Crystal & Method & Depth of the first electron [eV] & Relaxation energy of the first electron [eV] & Binding energy [eV] \\
\hline
complex of 3-fold coordinated F with an adjacent Ti atom in HfO$_2$ at a chemical potential offset Δμ(O) = −4.5 eV & VASP (PBEsol, Makov-Payne) & 1.13 & 0.801 & 0.0506 \\